Sc4Np4O11 (Pm) / HSE06 / calculated lowest direct bandgap 1.21 eV
Fe2Ni6Ga (C2/m) / r2SCAN / elastic stiffness constant C46 -5.8 GPa
Ca2AuGa (Amm2) / r2SCAN / DOS at EF 0.84 per eV per atom
HfRuSn (P-62m) / r2SCAN / ε2 at 0.5 eV excluding the intraband (Drude) term 15 / ε2 at 0.75 eV excluding the intraband (Drude) term 10 / ε2 at 1 eV excluding the intraband (Drude) term 12 / ε2 at 1.25 eV excluding the intraband (Drude) term 17 / ε2 at 1.5 eV excluding the intraband (Drude) term 15 / ε2 at 2 eV excluding the intraband (Drude) term 18
Ca₂NiIn₂ (C2/m) / r2SCAN / average atomic basin volume of calcium from Bader analysis 15.8 Å³ / average atomic basin volume of nickel from Bader analysis 23.3 Å³ / average atomic basin volume of indium from Bader analysis 35.4 Å³
double perovskite Ca₂InTaO₆ / r2SCAN / elastic stiffness constant C44 94.1 GPa / elastic stiffness constant C55 79.3 GPa / elastic stiffness constant C66 83.7 GPa / elastic stiffness constant C15 1.1 GPa / elastic stiffness constant C25 -5.5 GPa / elastic stiffness constant C35 10.5 GPa
Ba2Pd4Bi3As (P-4m2) / r2SCAN+rVV10 / reflectivity at 450 nm 31 % / reflectivity at 550 nm 40 % / reflectivity at 633 nm 54 % / reflectivity at 650 nm 56 %
Pd₂Pt₂Cu (Immm) / r2SCAN / average atomic basin volume of palladium from Bader analysis 14.2 Å³ / average atomic basin volume of platinum from Bader analysis 16.7 Å³ / average atomic basin volume of copper from Bader analysis 10.4 Å³
La₂BiNiO₆ (P2₁/c) / r2SCAN+U / cell volume per atom 14 Å3/atom
Rb₂CePu₂S₆ (C2/m) / r2SCAN+rVV10 / site-resolved magnetic moment (Ce) 0.71 μB
CsNaCdCl4 (P21/m) / r2SCAN+rVV10 shifted to the HSE06 gap / index of refraction for b-polarized light (589 nm) 1.65 / principal refractive index at 589 nm (11° from a) 1.67 / principal refractive index at 589 nm (axis inclined 27° to c) 1.69
La₅Fe₂Au (I4/mcm) / r2SCAN / density of states at the Fermi energy including spin-orbit interaction 0.91 per eV per atom